CuIr₂Mo (I4/mmm) by HSE06 hybrid DFT → lowest optical phonon at the zone centre (negative if imaginary) 146.6 cm⁻¹
Hg₃MgSeTe₃ (R3m), -1.6% equibiaxial strain in (0001) by PET-OMat-S (machine-learned potential) → lowest optical phonon at the zone centre (negative if imaginary) 17.13 cm⁻¹
SnPd2Cu (Fm-3m) by GGA-PBEsol → lowest optical phonon at the zone centre (negative if imaginary) 126.4 cm⁻¹
Zr3P4 (R-3m) by GGA-PBEsol → lowest optical phonon at the zone centre (negative if imaginary) 66.67 cm⁻¹
ZnSr₂BaSi₂O₈ (P-3m1) by GGA-PBEsol → lowest optical phonon at the zone centre (negative if imaginary) -38.69 cm⁻¹, mean electronic relative permittivity 3.552, long-wavelength refractive index (mean over directions) 1.885, birefringence (extraordinary less ordinary index) 0.051
ordered Sn₀.₂₅Ge₁.₇₅C (P3m1) by r2SCAN meta-GGA → lowest optical phonon at the zone centre (negative if imaginary) 45.33 cm⁻¹
Ag3HfF7 (Cm) by SevenNet-0 (machine-learned potential) → lowest optical phonon at the zone centre (negative if imaginary) 16.46 cm⁻¹
TiRh3 (Pm-3m) by vdW-DF3-opt2 → lowest optical phonon at the zone centre (negative if imaginary) 169.4 cm⁻¹